Simulation summary

Crystal, Case, Method, Remark, ¹⁷O quadrupole coupling constant (C_Q) [MHz], Asymmetry parameter η of the electric field gradient tensor
amorphous InGaZnO4 (cooled at 3 K/ps), "O atom (bonded to 1 In, 1 Ga and 1 Zn; 3.60 Å from the defect) at interstitial H (charge -1; as H on metal; nearest metals In at 1.9 Å, In at 2.0 Å, Ga at 2.7 Å, Ga at 2.8 Å and Zn at 3.0 Å)", r²SCAN, such values missed their lab check; a learned potential made the glass; usually not the lowest form at this charge, 5.72, 0.30